Formula; Space group; System; Theory; Remark; Result; lab value
NaORb; No. 166; -; TPSS; doubtful: it relaxed to a cell whose proportions differ from the given one's by over 8%; volume 25 Å^3/atom; -
B2Ir2LaN; No. 139; -; r2SCAN; without LO-TO splitting; top zone-centre optical mode 1072 cm^-1; -
BNiW; No. 63; on the lattice of TaNiB; r2SCAN+rVV10; -; density of states within about 0.2 eV of the Fermi energy 0.496 states/eV per atom; -
NbPt3Ru6Ta2; No. 12; at 6 GPa; WC; -; density of states within about 0.4 eV of the Fermi energy 0.722 states/eV per atom; -
Cs3Au2I; Immm; -; TASK; -; computed minimum vertical band gap 4.951 eV; -
Mg3Pb4Se2Te5; No. 160; -; AM05; -; hole eff. mass (directional harmonic avg.) 0.931 m₀; -
Al2GaN4Sc; No. 8; -; DD-r2SCANH; -; computed band gap Eg 3.6 eV; -
Ca2MgRh2; No. 71; -; r2SCAN; -; "density 4.841 g/cm³; average nearest-neighbor distance ⟨dNN⟩ 2.796 Å; length of lattice vector a 4.193 Å; lattice parameter b 5.833 Å; c lattice constant 8.704 Å; mean Mg-site bond distance (CN = 4) 2.635 Å"; -
AlF6Y; No. 225; +3% biaxial strain in the (001) plane, other dimensions held; BLYP; without LO-TO splitting; top zone-centre optical mode 576 cm^-1; -
AlAsBSb; No. 25; -0.5% biaxial strain in the (001) plane; MGGAC; doubtful: the gap is so narrow that the bands may be crossed or inverted; computed minimum vertical band gap 0.277 eV; -
Hf2O8TiZr; No. 35; +1.2% biaxial strain in the (001) plane; HSE06; -; computed band gap Eg 4.3 eV; -
AsFrNa2Se4; No. 121; -; r2SCAN; -; static dielectric constant κ 7; -
Hg2S3Zn; No. 9; -; PET-OMat-S (machine-learned potential); -; lowest zone-center optical phonon frequency (negative if imaginary) 27.31 cm^-1; -
BaSi8Sr3; No. 155; -; PBE0; doubtful: it includes the strain energy of another functional's geometry; BaSi2–SrSi2 mixing energy (P4332 endmembers as reference) 2.070 meV per atom; -
MoPt; No. 187; -; PBEsol; -; "in-plane ρ0 × λ (⊥ c) 6.416 10⁻¹⁶ Ω m²; c-axis resistivity–mean free path product 6.331 10⁻¹⁶ Ω m²"; -
Hg3SSe2; P3m1; -0.8% uniaxial strain along [11-20]; PBEsol; -; volume 28 Å^3/atom; -
Al3InNP3; No. 156; -; HSE06; -; computed minimum vertical band gap 0.275 eV; -
HfRuTi4; No. 123; -; PBEsol; -; volume 17 Å^3/atom; -
BaAg2SnO4; I222; -; PBEsol; -; heat of formation -1.3 eV per atom; -
Bi2NaO6Sc; No. 146; +1.5% biaxial strain in the (0001) plane; r2SCAN; without LO-TO splitting; top zone-centre optical mode 550 cm^-1; -
AcCsSe2; No. 194; +1.6% biaxial strain in the (11-20) plane, other dimensions held; optB86b-vdW; -; computed minimum vertical band gap 2.518 eV; -
Cl6HfLi2; No. 148; -2% uniaxial strain along [11-20]; r2SCAN+D3(BJ); -; lowest zone-center optical phonon frequency (negative if imaginary) 91.49 cm^-1; -
As4S5; No. 4; -; vdW-DF-C09; doubtful: it includes the strain energy of another functional's geometry; heat of formation -0.2 eV per atom; -
Si2Ta; No. 63; -; r2SCAN; -; "density 8.801 g/cm³; average nearest-neighbor distance ⟨dNN⟩ 2.514 Å; length of lattice vector a 3.535 Å; lattice parameter b 14.22 Å; c lattice constant 3.560 Å; mean Ta-site bond distance (CN = 10) 2.706 Å"; Si2Ta (P6222): density = 9.2 g/cm³